Computed values

removal of one iodine atom from an isolated GeHI3 molecule to leave GeHI2 | CCSD(T)//ωB97X-D3(BJ) (remark: not checked against measurements) | ΔE_diss(0 K) 2.49 eV
cubic rocksalt (B1) AlN with zinc and tantalum substituting 16.7% and 8.33% of the cations, respectively, stress-free, one quasi-random Al36Zn8Ta4N48 cell | PBEsol (remark: not checked against measurements) | lattice constant a 4.139 Å
amorphous In-Ga-Zn oxide (In:Ga:Zn = 2:1:2), Zn atom (bonded to 4 O at 1.93 to 2.04 Å), defect-free, quenched sample 2 | LAK on r2SCAN geometries (remark: such values missed their lab check; a learned potential made the glass) | ⁶⁷Zn C_Q 15.3 MHz
alpha-aluminum(III) oxide [R-3c, No. 167], C at an interstitial site, net spin 1 μB at charge +1 and 0 μB at charge 0, in a metastable form at charge 0 | HISS (remark: one charge is never the lowest (negative U); such values missed their lab check) | relaxation energy in charge state +1, from the equilibrium geometry of charge state 0 2.44 eV | relaxation energy in charge state 0, from the equilibrium geometry of charge state +1 3.19 eV